{"formula": "W on Ga's site near the interface of amorphous SiO2 on β-Ga2O3(-201)", "case": "2.6 Å into the β-Ga2O3 from interface 1", "xc": "hybrid DFT (HSE06)", "remark": "one site in one model", "(+3/+2) defect level above E_V of β-Ga₂O₃ [eV]": 1.73, "(+2/+1) defect level above E_V of β-Ga₂O₃ [eV]": 2.99, "(+1/0) defect level above E_V of β-Ga₂O₃ [eV]": 3.96}
{"formula": "O_i near the interface between amorphous Al₂O₃ and β-Ga₂O₃(2̄01)", "case": "0.7 Å into the β-Ga2O3 from interface 1, bonded to 1 Al + 1 Ga + 1 O at charge +1, bonded to 3 Al at charge -2", "xc": "hybrid DFT (HSE06)", "remark": "one site in one model; a metastable level; the defect moves or rebonds away from this site; its depth differs with its charge; this method missed its lab check", "(0/-1) defect level above E_V of β-Ga₂O₃ [eV]": 3.31, "transition level below conduction band of β-Ga2O3 (0/-1) [eV]": 0.88, "ε(0/-1) − E_VBM, a-Al₂O₃ [eV]": 2.63, "conduction band minimum of amorphous Al₂O₃ minus the (0/-1) charge transition level [eV]": 2.81, "(-1/-2) defect level above E_V of β-Ga₂O₃ [eV]": 2.85, "transition level below conduction band of β-Ga2O3 (-1/-2) [eV]": 1.34}